[HSE] a Si dangling bond (backed by one Ge, one O and one Si) near the interface of HfO2/SiO2 on Si0.75Ge0.25(001) strained to Si, 0.6 Å into the Si0.75Ge0.25 from interface 1, the upper (001) face of Si0.75Ge0.25 against SiO2, total charge 0, reaction: Si• + H2 → Si-H + H (remark: one path at one site in one model; this method missed its lab check): reaction energy from isolated reactants to isolated products = 1.02 eV
[HISS] a Si dangling bond (backed by two Si and one O) near the interface of HfO2/SiO2 on Si(001) (model 2), 0.5 Å into the Si from interface 4, the lower (001) face of Si against SiO2, total charge 0, reaction: Si• + H2 → Si-H + H (remark: one path at one site in one model; the same calculation in HSE06 missed its lab check): reaction energy from isolated reactants to isolated products = 0.82 eV
[RPBE] Ga dangling bond back-bonded to three N atoms near the interface of SiO2 on the polar faces of Al0.25Ga0.75N, 0.6 Å into the Al0.25Ga0.75N from interface 1, the metal face, (0001), of Al0.25Ga0.75N against SiO2, total charge 0, reaction: Ga• + H2 → Ga-H + H (remark: one path at one site in one model; not checked against measurements): reaction energy from isolated reactants to isolated products = 1.53 eV
[RPBE] Si dangling bond with two N and one O back bonds near the Si(001)/Si2N2O interface, 3.4 Å into the amorphous Si2N2O from interface 2, total charge 0, reaction: Si• + H2 → Si-H + H (remark: one path at one site in one model; not checked against measurements): reaction energy from isolated reactants to isolated products = 1.19 eV
[HISS] Si dangling bond back-bonded to two O and one Ge near the SiO2/Ge(001) interface, 1.1 Å into the amorphous SiO2 from interface 2, total charge 0, reaction: Si• + H2 → Si-H + H (remark: one path at one site in one model; the dangling bond's spin starts on another atom; the bonds that change differ from those named; the same calculation in HSE06 missed its lab check): reaction energy from isolated reactants to isolated products = 0.65 eV
[LC-ωPBE] threefold-coordinated Si atom (O_3≡Si•) near the interface of SiO2 on Si(001) (model 4), 3.3 Å into the amorphous SiO2 from interface 1, total charge 0, reaction: Si• + HF → Si-F + H (remark: one path at one site in one model; not checked against measurements): reaction energy from isolated reactants to isolated products = -1.05 eV
[r²SCAN] N DB with two Al back bonds and one Ga back bond near the Si3N4/Al0.25Ga0.75N interfaces on the polar faces, 0.8 Å into the Al0.25Ga0.75N from interface 2, the N face, (000-1), of Al0.25Ga0.75N against Si3N4, total charge 0, reaction: N• + H2 → N-H + H (remark: one path at one site in one model; not checked against measurements): reaction energy from isolated reactants to isolated products = -0.07 eV
[HISS] a Ge dangling bond (backed by two Si and one Ge) near the interface of SiO2 on relaxed Si0.25Ge0.75(001), 1.4 Å into the Si0.25Ge0.75 from interface 1, total charge 0, reaction: Ge• + H2 → Ge-H + H (remark: one path at one site in one model; the same calculation in HSE06 missed its lab check): reaction energy from isolated reactants to isolated products = 1.37 eV
[HISS] Si DB backed by three Si atoms near the Si(001)/HfO2 interface, 0.6 Å into the Si from interface 1, the upper (001) face of Si against HfO2, total charge 0, reaction: Si• + HF → Si-F + H (remark: one path at one site in one model; an end point may not be fully relaxed; not checked against measurements): reaction energy from isolated reactants to isolated products = 0.51 eV
[LC-ωPBE] Ge DB backed by three Ge atoms near the Ge(110)/GeO2 interface, 0.9 Å into the Ge from interface 1, total charge 0, reaction: Ge• + H2 → Ge-H + H (remark: one path at one site in one model; may include a change elsewhere in the stack; not checked against measurements): reaction energy from isolated reactants to isolated products = 1.19 eV
[LC-ωPBE] C dangling bond (backed by three Si, a C adatom over a second-layer C) near the interface of SiO2 on the polar faces of 4H-SiC (model 2), 0.5 Å into the amorphous SiO2 from interface 1, the Si face, (0001), of 4H-SiC against SiO2, total charge 0, reaction: C• + H2 → C-H + H (remark: one path at one site in one model; the same calculation in HSE06 missed its lab check): reaction energy from isolated reactants to isolated products = -0.21 eV
[r²SCAN] Ga dangling bond (two As and one O neighbours) near the interface of Al2O3 on Ga-terminated GaAs(001), 0.8 Å into the GaAs from interface 1, the upper cation-terminated (001) face of GaAs against Al2O3, total charge 0, reaction: Ga• + H2 → Ga-H + H (remark: one path at one site in one model; not checked against measurements): reaction energy from isolated reactants to isolated products = 1.49 eV
[HSE] Si DB backed by three Si atoms near the Si(001)/Al2O3 interface, 0.9 Å into the Si from interface 1, the upper (001) face of Si against Al2O3, total charge 0, reaction: Si• + H2 → Si-H + H (remark: one path at one site in one model; the bonds that change differ from those named; this method missed its lab check): reaction energy from isolated reactants to isolated products = 1.38 eV
[r²SCAN+rVV10] near-interface Ga dangling bond with three As back-bonds at Al2O3/In0.5Ga0.5As(110), 1.2 Å into the In0.5Ga0.5As from interface 1, the upper (110) face of In0.5Ga0.5As against Al2O3, total charge 0, reaction: Ga• + H2 → Ga-H + H (remark: one path at one site in one model; not checked against measurements): reaction energy from isolated reactants to isolated products = 1.66 eV
[LC-ωPBE] a Si dangling bond (backed by two Si and one Ge) near the interface of SiO2 on Si0.5Ge0.5(001) strained to Si, 0.8 Å into the Si0.5Ge0.5 from interface 2, total charge 0, reaction: Si• + HF → Si-F + H (remark: one path at one site in one model; the bonds that change differ from those named; not checked against measurements): reaction energy from isolated reactants to isolated products = 0.26 eV